We ran HSE06 on CuIn₃Sr (I4mm) (cell parameters taken from LaCuIn₃) and found that its calculated band-gap energy is 0.0 eV.

When BHf₅N₄ (I4/m) (at 6 GPa) is calculated with PBEsol (remark: without LO-TO splitting), the ω_max(Γ) is 698 cm-1.